At the r2SCAN level, PtRu3Y4 in P4/mmm shows an electrons per atom (filled shells, Y 4d) of 2.0, a band centre from the Fermi level (filled shells, Y 4d) of -2.02 eV, an electrons per atom (filled shells, Ru 4d) of 7.5, a band centre from the Fermi level (filled shells, Ru 4d) of -1.44 eV, an electrons per atom (filled shells, Pt 5d) of 8.9 and a band centre from the Fermi level (filled shells, Pt 5d) of -3.49 eV.

According to r2SCAN+rVV10, C4H6N11NaO2 in C2/c has a mean Bader basin volume (Na) of 9.5 Å³, a mean Bader basin volume (C) of 6.6 Å³, a mean Bader basin volume (O) of 21.7 Å³, a mean Bader basin volume (N) of 13.2 Å³ and a mean Bader basin volume (H) of 3.1 Å³.

At the r2SCAN+U level, MnTaMoO6 in P42nm shows a distance to the next valence band of its spin of 0.23 eV.

According to r2SCAN, AlNi4Si3 in R3 has a volume of 11.2 Å³ per atom.

At the r2SCAN+rVV10 level, LiNpCl6 in C2/m shows an energy above hull of 22 meV/atom, a cohesive energy of 3.71 eV/atom, a density of 3.68 g/cm³ and a formation energy with spin-orbit coupling of -1.927 eV/atom.

According to HSE06, RhGaF6 in R-3 has a calculated band gap of 4.09 eV.

At the r2SCAN level, MnZr6S2 in P-62m shows a plasma frequency of 2.40 eV, a rms Fermi velocity of 2.41 ×10⁵ m/s, a resistivity times mean free path of 23.2 ×10⁻¹⁶ Ω m², a lowest plasma frequency of 1.69 eV, a highest plasma frequency of 3.39 eV and a resistivity times mean free path along best axis of 13.1 ×10⁻¹⁶ Ω m².

According to r2SCAN, PtFeZr4 in I422 has an absorption of a small sphere in water (400 to 700 nm) of 16 μm²/μm³ and an absorption of a small sphere in water (700 to 1350 nm) of 4.0 μm²/μm³.

According to r2SCAN, NbHfB4 in Immm has a volume of 9.5 Å³ per atom.

According to r2SCAN+rVV10, K2Pa2USe6 in C2/m has a states at Fermi level with spin-orbit coupling of 0.41 per eV per atom.

At the r2SCAN level, InPd4Y2Ge3 in P-4m2 shows a bulk modulus of 119 GPa.

According to r2SCAN, AgPd9Ti2 in P4/mmm has a reflectance (450 nm) of 64 %, a reflectance (550 nm) of 63 %, a reflectance (633 nm) of 67 % and a reflectance (650 nm) of 67 %.

At the r2SCAN level, Pd3BiP in Imma shows a mean Bader basin volume (Pd) of 18.2 Å³, a mean Bader basin volume (Bi) of 24.4 Å³ and a mean Bader basin volume (P) of 14.4 Å³.

According to r2SCAN, In2Ir3S2 in R-3m has an absorption of a small sphere in water (400 to 700 nm) of 14 μm²/μm³ and an absorption of a small sphere in water (700 to 1350 nm) of 2.9 μm²/μm³.

At the r2SCAN level, strontium selenate (SrSeO4) in Cmcm shows an electron density of states mass of 0.58 m_e, an effective density of conduction states at 300 K of 1.1e+19 per cm³, a distance to the next conduction band of 0.99 eV, a hole mass of 4.5 m_e, a hole density of states mass of 6.8 m_e and an effective density of valence states at 300 K of 4.4e+20 per cm³.

According to r2SCAN, ZrLa2S5 in Pnma has a field gradient Vzz (La) of 6.96 ×10²¹ V/m², a field gradient's asymmetry (La) of 0.31, a quadrupole coupling size (La) of 34.7 MHz, a highest NQR line (La) of 7.36 MHz, a field gradient Vzz (Zr) of 5.67 ×10²¹ V/m² and a field gradient's asymmetry (Zr) of 0.75.

According to r2SCAN, AuTa14S2 in R-3 has a bulk modulus of 214 GPa.

At the r2SCAN level, Ba5Ru2O11 in C2/c shows an elastic constant (C46) of 2.9 GPa.

At the r2SCAN+rVV10 level, UCdK2Te4 in P2/m shows a site moments (U) of 2.23 μB.

According to r2SCAN, ZrY3 in P-6m2 has a states at the Fermi level per eV per atom of its element (Y 4d) of 0.59 and a states at the Fermi level per eV per atom of its element (Zr 4d) of 0.94.

According to r2SCAN, Al3AuZr3 in Cmcm has an elastic constant (C11) of 146 GPa, an elastic constant (C12) of 95.0 GPa, an elastic constant (C13) of 117 GPa, an elastic constant (C22) of 232 GPa, an elastic constant (C23) of 39.6 GPa and an elastic constant (C33) of 209 GPa.

At the r2SCAN+rVV10 level, ordered YSb0.8As0.2 in I4/mmm shows a states at Fermi level with spin-orbit coupling of 0.12 per eV per atom.

At the r2SCAN level, NiRhCu3 in Cc shows a states at the Fermi level of 0.72 per eV per atom.

At the r2SCAN+rVV10 level, C8H16BrCoN4O5 in P21/m shows a distance to the next valence band of 0.27 eV.